Calculated properties

[DFT (r2SCAN)] Hf₂MnCo₂ (Immm): volume per atom = 15 Å^3/atom
[DFT (r2SCAN)] ThCr₄Al₈ (I4/mmm): nearest-neighbour Cr–Cr distance = 2.59 Å, closest Cr–Al contact distance = 2.63 Å, nearest-neighbour Al–Al distance = 2.68 Å, closest Th–Al contact distance = 3.21 Å
[DFT (r2SCAN)] Sc₆CN₂ (C2/m): λ at the reflectance dip = 460 nm, R at the reflectance dip = 25 %
[r2SCAN+rVV10] CsCaVS4 (P21/m): magnitude of CQ(Ca) = 2.02 MHz, position of the highest-frequency peak in the calcium NQR spectrum = 0.419 MHz, vanadium electric field gradient (Vzz) = -1.39 ×10²¹ V/m², V-site field-gradient asymmetry parameter = 0.62, magnitude of CQ(V) = 1.75 MHz, position of the highest-frequency peak in the vanadium NQR spectrum = 0.359 MHz
[DFT (r2SCAN)] Gd₃Ni₂ (C2/m): electronic density of states at the Fermi level N(EF) = 0.84 per eV per atom
[r2SCAN with spin–orbit coupling] VOF₃ (P2₁/c): valence-band spin splitting = 0.00 meV, k-linear spin-splitting coefficient of the valence band = 0.00 eV Å, magnitude of the conduction-band spin splitting = 0.00 meV, k-linear conduction-band spin-splitting coefficient = 0.00 eV Å
[r2SCAN+U] TlBa2Cu2AmO7 (Pmm2): Drude plasma energy ħΩ_p = 0.32 eV, root-mean-square Fermi velocity = 0.90 ×10⁵ m/s, electrical resistivity times electron MFP = 539 ×10⁻¹⁶ Ω m², ħω_p,min = 0.01 eV, highest plasma frequency ωp in any direction = 0.39 eV, ρ0λ along the best axis = 357 ×10⁻¹⁶ Ω m²
[r2SCAN+rVV10] C₆H₁₀Br₂HgN₂S₄ (P1̄): formation energy from the elements = -0.2 eV/atom
[hybrid DFT (HSE06)] GeVO₄ (Cmmm): theoretical minimum direct energy gap = 3.00 eV
[DFT (r2SCAN)] LaCo₃Ga₂ (P6/mmm): Drude plasma energy ħΩ_p = 2.74 eV, root-mean-square Fermi velocity = 2.96 ×10⁵ m/s, electrical resistivity times electron MFP = 20.8 ×10⁻¹⁶ Ω m², ħω_p,min = 2.32 eV, highest plasma frequency ωp in any direction = 3.43 eV, ρ0λ along the best axis = 13.7 ×10⁻¹⁶ Ω m²
[r2SCAN+U shifted to the HSE06 gap] RaVSi2O7 (I4/mmm): static refractive index n(0) = 1.75, ε∞ = 3.08, 589 nm refractive index = 1.77, long-wavelength Δn = 0.114, optical birefringence at 589 nm = 0.122, reciprocal dispersive power = 54
[DFT (r2SCAN)] LaHfPt (P4/nmm): closest Hf–Pt contact distance = 2.70 Å, closest La–Pt contact distance = 2.96 Å
[DFT (r2SCAN)] Sr₄Au₃In (Pmm2): lightness (L*) = 77, a* value = 0.00, b* coordinate in CIELAB colour space = 17, C* value in CIELAB color space = 17
[DFT (r2SCAN)] LaCrAl11 (C2/m): formation energy from the elements = -0.2 eV/atom
[DFT (r2SCAN)] Fe₃Co (P2₁/m): Fe-3d N(EF) per eV per Fe atom = 0.39, Co-3d N(EF) per eV per Co atom = 0.23
[DFT (r2SCAN)] Li₂Rh₃B₂ (Pbam): magnitude of CQ(B) = 0.143 MHz, position of the highest-frequency peak in the boron NQR spectrum = 0.082 MHz